We ran RPBE ΔSCF on r²SCAN+rVV10 geometries on a Ni atom (bonded to 4 C, and to 3 Cu of the surface) of intact adsorbed Ni(CO)4 on bare Cu(111) slab (coverage 1.14 per nm²) (remark: its lab check passed, but had no case like this; its calibration, in a metal, may not carry over; less sure for a transition metal in a compound) and found that its Ni 2p3/2 binding energy (referenced to the Fermi level, calibrated to one measured line) is 854.25 eV.

When a surface Ni atom (bonded to H and 4 Si, and to Si of the adsorbate; 0.2 Å above the adsorbate-free surface's top heavy atom) beside intact adsorbed SiH2(NEt2)2 on bare Pnma-NiSi(010) (shortest cell edge along b) (coverage 0.44 per nm²) is calculated with r²SCAN ΔSCF on r²SCAN+rVV10 geometries (remark: its lab check passed, but had no case like this; the thin slab distorts; the surface is metastable, as it has a lower form; its calibration, in a metal, may not carry over), the Ni 2p3/2 binding energy (referenced to the Fermi level, calibrated to one measured line) is 853.75 eV.